Simulation summary

Task: estimate the r²SCAN+rVV10 result for a slab model of the tetragonal ZrO2 (112) surface (P42/nmc, free-standing, 8 cation layers) (reference cell for hkl: 3.6 × 3.6 × 5.2 Å, adsorbate loading per face: 3 NH3 per 37 Å²) (remark: not checked against measurements; it may have no barrier to the lower form; only metastable).
Answer: surface stress along the cell's 5.08 Å edge (positive if tensile) -1.73 N/m, surface stress perpendicular to the cell's 5.08 Å edge (positive if tensile) 2.93 N/m and magnitude of the shear surface stress along the cell's 5.08 Å edge 0.11 N/m